Computed values

Compound & Symmetry & Functional & Remark & E$_f$ [eV/atom] \\
\hline
In$_3$GaAl$_2$P$_6$ & P$\bar{4}$m2 & PET-OMAD-S+D3(BJ) (machine-learned potential) & - & -0.30 \\
BaSrTeBr$_2$ & P2/m & r²SCAN+D3(BJ) & - & -2.39 \\
NaInSnF$_6$ & P312 & DFT-PBEsol & - & -2.41 \\
Ir2As2TeSe & P21 & PET-OMat-S (machine-learned potential) & - & -0.44 \\
Ba2ZrTiS6 & Fm-3m & rSCAN & doubtful: it includes the strain energy of another functional's geometry & -2.01 \\
MgK2ZnH2F4 & I4/mmm & DFT-r2SCAN & - & -2.25 \\
GaAl$_2$AsN$_2$ & P3m1 & DFT-r2SCAN & - & -0.74 \\
Ba$_5$RaAs$_3$I$_3$ & Cm & r²SCAN+SOC & doubtful: it includes the strain energy of another functional's geometry & -1.79 \\